Simulation summary

## Ag10AlCd in C2/m
r2SCAN-L results
density of states within about 0.4 eV of the Fermi level: 0.279 states/eV per atom

## YScSb2, (001)-oriented slab, thickness ≈ 8 Å, indexed as {110} in the underlying cubic cell, As substituted for the outermost Sb
rMS-RPBEl results
electron affinity: 3.36 eV

## SnGe13 in R3m, neutral hydrogen interstitial (H(i)), 42-atom supercell, Sn-rich conditions
PET-OMat-S (machine-learned potential) results
formation energy: 1.10 eV

## MgPt2Ga in P63/mmc, neutral carbon interstitial (C(i)), vs. pure elements, 32 atoms/cell
OFR2 results
remark: doubtful: it includes the strain energy of another functional's geometry
formation energy: 2.46 eV

## ZnGa5O8 in I-4m2, neutral Ga vacancy (6-fold site), 28-atom cell, from the pure elements
SevenNet-0 (machine-learned potential) results
formation energy: 2.28 eV

## ordered Ba1.5Ca0.5Mg in P4/mmm, (101) face, 8.2 Å thick film
HISS+SOC results
work function: 2.55 eV

## In2Ga2PAs3 in Pm, neutral In vacancy (next to 3 As and 1 P), 32-atom cell, from the pure elements
PBEsol+D3(BJ) results
remark: doubtful: it includes the strain energy of another functional's geometry
formation energy: 3.36 eV

## Ba3WO6 in C2/m, (010) surface, 12.1 Å film
HSE06 hybrid DFT results
surface energy: 0.62 J/m²

## Zr3Pd4 in R-3, platinum substituting for palladium (Pt(Pd)) (site 2 of 3), sublattice concentration 1/16
r2SCAN+SOC results
remark: doubtful: it includes the strain energy of another functional's geometry
substitution energy: -0.65 eV

## CoNi2Al2 in I4/mmm
DFT (PBEsol) results
volume: 11.2 Å³ per atom

## Ti2NbGe2 in P4/mbm, neutral niobium vacancy (V(Nb)), vs. pure elements, 40 atoms/cell
HSE06 hybrid DFT results
remark: doubtful: it includes the strain energy of another functional's geometry
formation energy: 3.41 eV

## Cu3Sn in P63/mmc, Ir substituting for Cu, 1 in 18
MACE-MPA-0 (machine-learned potential) results
substitution energy: -0.17 eV

## ordered Ta2Ge0.5Si0.5, (101)-oriented slab, roughly 8 Å in thickness, outermost Ge sites occupied by Pd
r2SCAN meta-GGA results
work function: 4.32 eV

## ordered NbMoS1.5Se2.5 in Cm, 2D slab, 1 layer thick
rVV10 results
formation energy: -0.74 eV per atom

## YAgSnPbS4 in P2/m
r2SCAN meta-GGA results
volume: 23.6 Å³ per atom

## Rh2Pd in P-3m1, (0001) surface, 13.2 Å film
HSE06 hybrid DFT results
remark: doubtful: it includes the strain energy of another functional's geometry
surface energy: 2.47 J/m²